| formula | system | functional | remark | stable charge state at the a-In2O3 VBM [e] | stable charge state at the CBM of amorphous In2O3 [e] |
|---|---|---|---|---|---|
| hafnium on the indium site with added hydrogen near the interface of a-HfO2 on a-In2O3 | within non-crystalline In2O3, 3.0 Å from interface no. 1 | HISS | one site in one model; shallow levels aren't counted; includes a wider rearrangement of the stack | 4 | 2 |